Calculated properties

## NbZrInAl (No. 99)
HSE06 results
formation energy: -0.33 eV per atom

## NbZr2TiN2 (Amm2), on the lattice of HfZr2TiN2
mBEEF results
density of states within about 0.2 eV of the Fermi level: 0.446 states/eV per atom

## Y4Te3S4 (No. 12)
HSE06 results
volume: 27.6 Å³ per atom

## TaNbO4 (Pmn21), at 5 GPa
MACE-MPA-0 (machine-learned potential) results
volume: 11.9 Å³ per atom

## manganese(III) sulfide (No. 167)
v2-sregTM results
net magnetic moment: 0.00 μB per atom

## NbVBr6 (Fm-3m)
TM results
density of states within about 0.2 eV of the Fermi level: 0.579 states/eV per atom
spin polarisation near the Fermi level: -86.87 %
largest spin moment on one atom: 2.474 μB

## MgSn2Sb2 (No. 166)
r2SCAN results
bulk modulus: 44 GPa

## germanium (No. 12)
r2SCAN results
remark: without LO-TO splitting
highest zone-center phonon frequency: 310 cm⁻¹
experiment: Ge (diamond, Fd-3m): highest zone-centre phonon = 300.6 cm⁻¹ (Raman)

## AgCuHgGeSe4 (No. 40)
r2SCAN results
density of states within about 0.4 eV of the Fermi level: 0.390 states/eV per atom

## CoPtAl6 (No. 160), with the lattice vectors of CoNiAl6
PBEsol+DMFT results
largest lasting moment of a d shell in the paramagnet: 0.483 μB
largest instantaneous moment of a d shell: 1.495 μB
mass enhancement of the quasiparticles: 1.346

## PdNb2Se6 (No. 12), biaxially strained by -1% in the (100) plane
SG4 results
calculated band gap: 0.00 eV

## Ta3Co7FeAl (No. 156)
SevenNet-0 (machine-learned potential) results
elastic constant C44: 21.72 GPa
Poisson's ratio (Hill average): 0.415
longitudinal speed of sound in a polycrystal: 4.725 km/s
transverse speed of sound in a polycrystal: 1.797 km/s
elastic Debye temperature: 261.2 K